{"formula": "Pt3NiAl2", "sg": "C2/m", "case": "iridium incorporated on the platinum sublattice (Ir_Pt) (next to 6 Al, 2 Ni and 4 Pt), site fraction 1/18", "xc": "optB88-vdW", "remark": "doubtful: it includes the strain energy of another functional's geometry", "substitution energy [eV]": 0.4}
{"formula": "AgIn3Sb2Te2", "sg": "P-4m2", "case": "aluminum incorporated on the indium sublattice (Al_In) (next to 2 Sb and 2 Te), site fraction 1/12", "xc": "r²SCAN", "substitution energy [eV]": -0.1}
{"formula": "BiTe2Br4", "sg": "P-1", "case": "Se substituting for Te (site 2 of 2), 1 in 8", "xc": "r2SCAN+rVV10", "substitution energy [eV]": 0.0}
{"formula": "NiCuSn2", "sg": "P-3m1", "case": "indium incorporated on the tin sublattice (In_Sn), site fraction 1/18", "xc": "BEEF-vdW", "remark": "doubtful: it includes the strain energy of another functional's geometry", "substitution energy [eV]": 0.2}